Formula; Space group; Method; Result
monoclinic I2O2Pb2Zn; C2/m, #12; r2SCAN+rVV10; "E_above_hull 52 meV/atom; cohesive energy (E_coh) 3.49 eV/atom; density ρ 7.61 g/cm³; spin-orbit-corrected formation energy per atom -1.048 eV/atom"
tetragonal Au-Hf-In compound Au2HfIn; P4/mmm, #123; DFT-r2SCAN; "Im ε_inter at ħω = 0.5 eV 53; Im ε_inter at ħω = 0.75 eV 41; Im ε_inter at ħω = 1 eV 35; Im ε_inter at ħω = 1.25 eV 25; Im ε_inter at ħω = 1.5 eV 24; Im ε_inter at ħω = 2 eV 18"
Ag3Ga2Sn2; P-1; DFT-r2SCAN; bulk resistivity times mean free path along the axis where the product is largest 17.8 ×10⁻¹⁶ Ω m²
trigonal Rh-Pt compound Rh7Pt2; P-31m, #162; DFT-r2SCAN; "Rh 4d electron count per atom (filled states) 8.1; occupied Rh 4d band center relative to the Fermi level -3.07 eV; Pt 5d electron count per atom (filled states) 8.8; occupied Pt 5d band center relative to the Fermi level -3.98 eV"